DFT results

With r2SCAN+rVV10 shifted to the HSE06 gap, we obtain for Rb2Ag2NpTe4 in C2/m, No. 12 a calculated absorption onset energy minus bandgap of 0.42 eV, an energy at which direct absorption first reaches 10 per micrometre of 1.71 eV, a direct absorption coefficient at 589 nm of 11 per μm and an ideal solar conversion efficiency of a 0.5 micron thick PV cell without phonon-assisted absorption of 17.0 %.
With DFT-r2SCAN, we obtain for YRu3Si2 in P6/mmm a N_4d(EF) of Y in states/(eV·Y atom) of 0.35, a N_4d(EF) of Ru in states/(eV·Ru atom) of 0.84 and a N_3p(EF) of Si in states/(eV·Si atom) of 0.19.
Calculations on Cu2Ag4Au5 in Pbam, No. 55 with DFT-r2SCAN yield a copper 3d occupation number per atom of 9.8, a band center ε_3d − EF of occupied Cu states of -2.43 eV, a silver 4d occupation number per atom of 9.9, a band center ε_4d − EF of occupied Ag states of -4.61 eV, a gold 5d occupation number per atom of 9.8 and a band center ε_5d − EF of occupied Au states of -4.48 eV.
Calculations on RbAuH3 in I4/mmm with DFT-r2SCAN yield an n-type DOS effective mass of 3.1 m0, an effective density of states for electrons at T = 300 K of 1.4e+20 per cm³, an energy of the next conduction band above the lowest one of 0.80 eV, a hole effective mass of 0.45 m0, a hole density-of-states effective mass of 1.7 m0 and a Nv at 300 K of 5.6e+19 per cm³.
With DFT-r2SCAN, we obtain for Pd8In2S in P4/mmm, No. 123 an ε2^inter(0.5 eV) of 38, an ε2^inter(0.75 eV) of 69, an ε2^inter(1 eV) of 61, an ε2^inter(1.25 eV) of 45, an ε2^inter(1.5 eV) of 35 and an ε2^inter(2 eV) of 23.
Calculations on La2CoPtGe4 in Amm2, No. 38 with DFT-r2SCAN (remark: metallic, and in good metals electrons carry most of the heat) yield a B/G of 1.95, a compressional wave velocity of 4.37 km/s, a speed of sound (transverse waves) of 2.41 km/s, a vm of 2.69 km/s, a Debye temperature of 294 K and a minimum phonon thermal conductivity of 0.69 W/(m·K).
With DFT-r2SCAN, we obtain for Y3Rh2Sn4 in C2/m, No. 12 an ε2^inter(3 eV) of 13 and an ε2^inter(5 eV) of 9.6.
With r2SCAN+rVV10, we obtain for CuMo6Te6 in C2/m, No. 12 an electric field gradient Vzz at Cu of -3.13 ×10²¹ V/m², a copper electric field gradient (EFG) asymmetry parameter of 0.22, a magnitude of e²qQ/h at the Cu site of 16.6 MHz and a maximum copper nuclear quadrupole resonance (NQR) frequency of 8.39 MHz.
Calculations on MoFeB in Pmma with DFT-r2SCAN yield a magnetic moment of 0.00 μB/atom.
With r2SCAN shifted to the HSE06 gap, we obtain for Rb2HgGeO4 in I-4, No. 82 a long-wavelength refractive index of 1.84, a clamped-ion dielectric permittivity ε(∞) of 3.40, a n(589 nm) of 1.91, a long-wavelength Δn of 0.072, a Δn at 589 nm of 0.069 and a V-number of 15.
Calculations on C8H20Cl3NPd in Immm, No. 71 with r2SCAN+rVV10 yield a heat of formation of -0.28 eV atom⁻¹.
With DFT-r2SCAN, we obtain for ZnGa2GeN4 in I-42m, No. 121 an electron effective mass m* of 0.19 m0.
With DFT-r2SCAN, we obtain for La8PdAu2 in C2/m, No. 12 an ε2^inter(3 eV) of 8.5 and an ε2^inter(5 eV) of 5.2.
Calculations on Ca2SnSe4 in Cmmm, No. 65 with r2SCAN + spin-orbit coupling yield a r2SCAN Eg w/ SOC of 0.68 eV.
With DFT-HSE06, we obtain for Pb8Fe3F24 in P-1, No. 2 a maximum absolute local magnetic moment on Fe (atomic-sphere integration) of 4.10 μB.
Calculations on NaBaAuSnS4 in I-4 with r2SCAN+rVV10 yield a tin 5p occupation number per atom of 2.0, a sulfur 3p occupation number per atom of 4.9 and a centroid of the occupied S 3p PDOS (E_VBM = 0) of -3.37 eV.
With DFT-r2SCAN, we obtain for Rb5SiO4(OH) in C2/m, No. 12 a bulk modulus B0 of 33 GPa.
With DFT-r2SCAN, we obtain for CeRh3B in Pm-3m a free-carrier plasma energy without interband screening of 2.14 eV, a first (lowest) plasmon energy of 7.70 eV, a total solar absorptance of an opaque surface of 47 %, a visible light transmittance of a 10 nm film of 16 % and an absorptive part ε2 of the interband dielectric function averaged from 800 to 2500 nm of 22.
Calculations on Sc2AsI2 in P-3m1, No. 164 with r2SCAN+rVV10 yield a nearest-neighbour bond length d(Sc–As) of 2.69 Å and a nearest-neighbour bond length d(Sc–I) of 2.98 Å.
Calculations on Cs3BaPb2F9 in P-3m1, No. 164 with DFT-HSE06 yield a calculated Eg (direct) of 5.07 eV, a calculated Eg^SOC of 4.30 eV and a calculated minimum direct band gap with spin-orbit coupling of 4.30 eV.
Calculations on La2Ni2Ge2C in C2/m, No. 12 with DFT-r2SCAN yield a heat of formation of -0.60 eV atom⁻¹.
With DFT-r2SCAN, we obtain for La8IrGa3 in P63mc, No. 186 a Bader partial charge averaged over La sites of 1.01 e, a Bader partial charge averaged over Ir sites of -2.48 e and a Bader partial charge averaged over Ga sites of -1.86 e.
Calculations on Ni4Rh3Cu in I4/mmm with DFT-r2SCAN yield a heat of formation of 0.04 eV atom⁻¹.
Calculations on In3IBrCl in P21/m with r2SCAN+rVV10 yield an indium 5s occupation number per atom of 1.8, a centroid of the occupied In 5s PDOS (E_VBM = 0) of -3.21 eV, an indium 5p occupation number per atom of 1.0, an iodine 5p occupation number per atom of 5.2, a centroid of the occupied I 5p PDOS (E_VBM = 0) of -2.44 eV and a bromine 4p occupation number per atom of 5.3.